| Compound | Symmetry | System | Theory | Result |
|---|---|---|---|---|
| Cd2TeSe | P-4m2 | substitutional nitrogen impurity at the selenium site, at the allowed chemical potentials that minimize its formation energy | r2SCAN+rVV10 with HSE06 band edges | formation energy E_f of the defect with charge +1 for a Fermi level at the top of the valence band 3.99 eV; formation energy E_f of the defect with charge 0 for a Fermi level at the top of the valence band 3.52 eV; formation energy E_f of the defect with charge -1 for a Fermi level at the top of the valence band 3.58 eV |
| Ba3NiSb2O9 | P63/mmc | (0001) surface, ending in half a plane of Ni over BaO3, from the bulk band edges | HSE06 | ionization energy 6.1 eV |